Calculated properties

formula  space group  case  functional  remark  result
Al3Ti (titanium trialuminide)  I4/mmm, #139  O atoms randomly occupying interstitial sites, tetragonal D022, 6.2 defects for every 100 host lattice sites  GGA-PBEsol  -  minimum O–O nearest-neighbor distance 2.41 Å; d_min(O–Ti) 2.01 Å; d_min(O–Al) 1.79 Å; minimum Ti–Ti nearest-neighbor distance 3.37 Å; d_min(Ti–Al) 2.58 Å; minimum Al–Al nearest-neighbor distance 2.61 Å
Al3Ni2  P-3m1, #164  O atoms randomly occupying interstitial sites, defect-to-lattice-site ratio 6.0:100, DFT site search used to set the initial position  GGA-PBEsol  the interstitials may not be on their most stable site; many interstitials left their starting site; not fully relaxed  minimum O–O nearest-neighbor distance 2.48 Å; d_min(O–Ni) 1.90 Å; d_min(O–Al) 1.74 Å; minimum Ni–Ni nearest-neighbor distance 2.35 Å; d_min(Ni–Al) 2.25 Å; minimum Al–Al nearest-neighbor distance 2.59 Å
W65O35 as a non-crystalline solid  -  from a melt-quench simulation  GGA-PBEsol  its elements have begun to separate, so it may depend on the cell's size; not fully relaxed; a learned potential made the glass  d_min(O–O) 2.26 Å; closest O···W contact 1.77 Å; d_min(W–W) 2.46 Å
W2N (ditungsten nitride)  I41/amd, #141  randomly distributed substitutional O on N sites, 3.1 defects per 100 lattice sites, i.e. 9% of the N sublattice  GGA-PBEsol  -  minimum O–O nearest-neighbor distance 3.18 Å; d_min(O–N) 2.70 Å; d_min(O–W) 2.08 Å; minimum N–N nearest-neighbor distance 2.77 Å; d_min(N–W) 2.00 Å; minimum W–W nearest-neighbor distance 2.65 Å
amorphous Mo54Si36O10  -  melt-quenched  GGA-PBEsol  a learned potential made the glass  d_min(O–O) 2.39 Å; closest O···Si contact 1.59 Å; closest O···Mo contact 1.93 Å; d_min(Si–Si) 2.33 Å; closest Si···Mo contact 2.36 Å; d_min(Mo–Mo) 2.42 Å
W  Im-3m  randomly placed interstitial O atoms, 3.0 per 100 lattice sites  GGA-PBEsol  -  minimum O–O nearest-neighbor distance 2.39 Å; d_min(O–W) 1.93 Å; minimum W–W nearest-neighbor distance 2.54 Å
TiSi2 (titanium disilicide)  Cmcm, #63  O atoms randomly occupying interstitial sites, c = 6.1/100 per lattice site  GGA-PBEsol  -  minimum O–O nearest-neighbor distance 2.39 Å; d_min(O–Ti) 2.00 Å; d_min(O–Si) 1.66 Å; minimum Ti–Ti nearest-neighbor distance 3.23 Å; d_min(Ti–Si) 2.36 Å; minimum Si–Si nearest-neighbor distance 2.37 Å
AlIr  Pm-3m, #221  O atoms randomly occupying interstitial sites, c = 2.8/100 per lattice site  GGA-PBEsol  -  minimum O–O nearest-neighbor distance 2.38 Å; d_min(O–Al) 1.78 Å; d_min(O–Ir) 2.01 Å; minimum Al–Al nearest-neighbor distance 2.73 Å; d_min(Al–Ir) 2.37 Å; minimum Ir–Ir nearest-neighbor distance 2.74 Å
Ta (tantalum)  Im-3m, #229  O atoms randomly occupying interstitial sites, c = 3.0/100 per lattice site  GGA-PBEsol  -  minimum O–O nearest-neighbor distance 3.12 Å; d_min(O–Ta) 2.00 Å; minimum Ta–Ta nearest-neighbor distance 2.61 Å
CoSi2 (cobalt disilicide)  Fm-3m, #225  O atoms randomly occupying interstitial sites, c = 12.1/100 per lattice site  GGA-PBEsol  -  minimum O–O nearest-neighbor distance 2.39 Å; d_min(O–Co) 1.83 Å; d_min(O–Si) 1.67 Å; minimum Co–Co nearest-neighbor distance 2.82 Å; d_min(Co–Si) 2.09 Å; minimum Si–Si nearest-neighbor distance 2.36 Å
NiAl (nickel monoaluminide)  Pm-3m, #221  O atoms randomly occupying interstitial sites, c = 11.8/100 per lattice site  GGA-PBEsol  -  minimum O–O nearest-neighbor distance 2.37 Å; d_min(O–Al) 1.75 Å; d_min(O–Ni) 1.86 Å; minimum Al–Al nearest-neighbor distance 2.65 Å; d_min(Al–Ni) 2.24 Å; minimum Ni–Ni nearest-neighbor distance 2.32 Å